First-principles data

Compound; Space group; Theory; Result
Ba2Au3InGa4; P-4m2; r²SCAN; N(E_F) with SOC 0.47 per eV per atom
cubic Sc2RhIr; Fm-3m; r²SCAN; "N(E_F) with SOC 0.25 per eV per atom; cohesive energy E_c including the spin-orbit interaction 6.02 eV per atom"
tetragonal La2Rh4ZnSn3; P-4m2; r²SCAN; N(E_F) with SOC 0.69 per eV per atom
ErPdTl; P-62m; r²SCAN; N(E_F) with SOC 0.71 per eV per atom
cubic MgRhIrSn; F-43m; r²SCAN; N(E_F) with SOC 0.43 per eV per atom
Y4Ni3Sn; Pmm2; r²SCAN; N(E_F) with SOC 0.79 per eV per atom
orthorhombic Mg2Pt3Cu; Cmmm; r²SCAN; "N(E_F) with SOC 0.29 per eV per atom; cohesive energy E_c including the spin-orbit interaction 4.45 eV per atom"
Sr2Au7Ga2; C2/m; r²SCAN; N(E_F) with SOC 0.38 per eV per atom
rhombohedral Hf2CSb; R-3m; r²SCAN; N(E_F) with SOC 0.46 per eV per atom
AgCu2SnTe4; I-42m; r2SCAN+rVV10; N(E_F) with SOC 0.46 per eV per atom
tetragonal Y2FePt4Si3; P-4m2; r²SCAN; "N(E_F) with SOC 0.37 per eV per atom; cohesive energy E_c including the spin-orbit interaction 5.79 eV per atom"
Hf3CAs; Cmcm; r²SCAN; N(E_F) with SOC 0.37 per eV per atom
tetragonal Sc2MnPtC; P4/mmm; r²SCAN; "N(E_F) with SOC 0.32 per eV per atom; cohesive energy E_c including the spin-orbit interaction 5.58 eV per atom"
orthorhombic Y3Au2Al9; Immm; r²SCAN; N(E_F) with SOC 0.24 per eV per atom
PtAgBi; F-43m; r²SCAN; N(E_F) with SOC 0.43 per eV per atom
Sr2Au3Zn4Sn; P-4m2; r²SCAN; N(E_F) with SOC 0.43 per eV per atom
Ta3Cr2Ru; P4/mmm; r²SCAN; "N(E_F) with SOC 0.42 per eV per atom; cohesive energy E_c including the spin-orbit interaction 6.12 eV per atom"
tetragonal WMnRh6; P4/mmm; r²SCAN; "N(E_F) with SOC 0.68 per eV per atom; cohesive energy E_c including the spin-orbit interaction 5.57 eV per atom"
monoclinic Cu3Sn4; C2/m; r²SCAN; N(E_F) with SOC 0.33 per eV per atom
La2NiTe; R-3m; r2SCAN+rVV10; N(E_F) with SOC 0.37 per eV per atom
monoclinic HTeSe2; C2/m; r2SCAN+rVV10; N(E_F) with SOC 0.20 per eV per atom
rhombohedral Rb4CdPu3S8; R-3m; r2SCAN+rVV10; N(E_F) with SOC 0.71 per eV per atom
NbAu4; I4/mmm; r²SCAN; N(E_F) with SOC 0.48 per eV per atom
AgSb4; P21/c; r2SCAN+rVV10; N(E_F) with SOC 0.32 per eV per atom